First-principles data

Crystal	Symmetry	Theory	Remark	E_f [eV atom⁻¹]	measured
Zn4SSeTe2	Pm	MACE-MPA-0 (machine-learned potential)	-	-0.59	-
LiTaO3	P4/mbm	SevenNet-l3i5 (machine-learned potential)	-	-2.62	LiTaO3 (hexagonal, R3c): formation enthalpy -1419.2 kJ/mol (298 K)
PtCo3Si4	P4mm, no. 99	GGA-PBEsol	doubtful: it includes the strain energy of another functional's geometry	-0.48	-
PbSiSe3	R3m, no. 160	TPSS	doubtful: it includes the strain energy of another functional's geometry	-0.27	-
Ge2Ga2Te5	P-3m1	SevenNet-l3i5 (machine-learned potential)	doubtful: it includes the strain energy of another functional's geometry	-0.14	-
SnPbSTe	R3m, no. 160	PET-OMat-S (machine-learned potential)	doubtful: it includes the strain energy of another functional's geometry	-0.25	-
PbMgSSe	Pmm2, no. 25	r2SCAN meta-GGA	-	-0.94	-
GdHfF7	P21, no. 4	PBE+U	-	-4.31	-
V2MoRu3Si3	Amm2, no. 38	r²SCAN+rVV10	doubtful: it includes the strain energy of another functional's geometry	-0.45	-
AlB2N2P	P3m1, no. 156	r²SCAN+D3(BJ)	-	-0.71	-
RbAgSe	F-43m, no. 216	PBE+D3(BJ)	doubtful: it includes the strain energy of another functional's geometry	-0.31	-
MgFeGeO4	Pnma, no. 62	PBE+U	-	-2.28	-